Simulation summary

| formula | space group | case | method | result | expt. |
|---|---|---|---|---|---|
| cubic AlN | F4̄3m, #216 | temperature: 300 | Boltzmann equation in r²SCAN+rVV10 | mean phonon thermal conductivity κ_ph at 300 K calculated using r2SCAN with van der Waals corrections 321.5 W m⁻¹ K⁻¹; smallest principal value of the lattice thermal conductivity tensor at 300 K from the Boltzmann transport equation with r²SCAN 321.45 W m⁻¹ K⁻¹; ratio of κ_L in the most conductive direction to that in the least conductive at 300 K (Boltzmann transport, r²SCAN) 1.00; r2SCAN BTE mode-averaged phonon linewidth normalized by frequency at 300 K 0.20 %; off-diagonal share of the lattice thermal conductivity at 300 K from r2SCAN Boltzmann transport 1.00 % | AlN (P63mc): thermal conductivity = 170 W/(m K) (manufacturer's data) |
| rhombohedral SbAsTe₂S | R3m, #160 | (011̄8) facet | r²SCAN+rVV10 | surface formation energy 0.3 J m⁻² | - |
| 2H-LiNbSe2 | P63/mmc | temperature: 300 | HSE06 | lattice contribution to the thermal conductivity at 300 K, maximum over all directions (Boltzmann transport, HSE06) 12.71 W m⁻¹ K⁻¹; isotropic average of κ_l at 300 K in the absence of isotopic disorder (HSE06 Boltzmann transport calculation) 9.84 W m⁻¹ K⁻¹; 4ph share of the total scattering rate of heat-carrying phonons at 300 K (HSE06 phonon BTE) 7.9 %; mean free path above which phonons carry half of the heat at 300 K (Boltzmann transport, HSE06) 27.4 nm; lattice thermal conductivity κ_a at 300 K (Boltzmann transport, HSE06 hybrid functional) 12.71 W m⁻¹ K⁻¹; HSE06-BTE κ_l ∥ b at 300 K 12.71 W m⁻¹ K⁻¹ | - |
| monoclinic MgBe₇Te₈ | C2, #5 | - | r²SCAN+rVV10 | E_f -0.5 eV per atom | - |
| trigonal MnGe(BO₃)₂ | P312, #149 | - | r²SCAN+U | maximum atomic magnetic moment μ_max 4.32 Bohr magnetons; μ_0M 0.00 T; ferromagnetic stabilization energy relative to the lowest competing magnetic order -3 meV per magnetic atom | - |
| Ga4GeO4 | I-4 | temperature: 300 | r²SCAN | max. principal κ_L (300 K, BTE, r2SCAN) 17.46 W m⁻¹ K⁻¹; isotopically pure average lattice thermal conductivity at 300 K (r2SCAN, BTE) 17.63 W m⁻¹ K⁻¹; four-phonon scattering fraction for heat-carrying modes at 300 K from the Boltzmann transport equation with r2SCAN 5.0 %; phonon mean free path at 50% cumulative lattice thermal conductivity at 300 K (BTE, r2SCAN) 169.6 nm; a-axis lattice thermal conductivity at 300 K (r2SCAN, phonon BTE) 17.16 W m⁻¹ K⁻¹; κ_L along b at 300 K (r2SCAN, phonon BTE) 17.16 W m⁻¹ K⁻¹ | - |
| monoclinic KNa₂CaFe₂(PO₄)₃ | C2/c, #15 | - | r²SCAN+U | volume 13 Å3/atom | - |
| rhombohedral Zr₃B₂C₂ | R3̄m, #166 | - | PBEsol | magnetic moment 0.0 μB/atom | - |
| monoclinic Nd₂MgTiO₆ | P2₁/c, #14 | - | r²SCAN+rVV10 | volume 12 Å3/atom | - |
| hexagonal Bi₂O₃ | P6₃mc, #186 | - | r²SCANh | magnetic moment 0.0 μB/atom | - |
| orthorhombic MnCoB₂ | Pmn2₁, #31 | - | PBEsol | rigidity modulus 168.1 GPa; elastic modulus 427 GPa | - |
| tetragonal CuBO₂ | I4̄2d, #122 | - | r²SCAN+U | bulk elastic modulus 223 GPa | - |
| Ca2Pb | Pnma | temperature: 600 | Boltzmann equation in r²SCAN | average κ_L at 600 K (BTE, r2SCAN) 0.66 W m⁻¹ K⁻¹; smallest principal value of the lattice thermal conductivity tensor at 600 K from the Boltzmann transport equation with r²SCAN 0.56 W m⁻¹ K⁻¹; ratio of κ_L in the most conductive direction to that in the least conductive at 600 K (Boltzmann transport, r²SCAN) 1.39; r2SCAN BTE mode-averaged phonon linewidth normalized by frequency at 600 K 5.90 %; off-diagonal share of the lattice thermal conductivity at 600 K from r2SCAN Boltzmann transport 20.00 % | - |
| tetragonal TaN | I4₁md, #109 | - | r²SCAN | magnetic moment 0.0 μB/atom | - |
| monoclinic ZrTeSe₂ | P2₁/c, #14 | - | r²SCAN+rVV10 | magnetic moment 0.0 μB/atom | - |
| hexagonal CaP | P6̄2m, #189 | - | r²SCAN | volume 24 Å3/atom | - |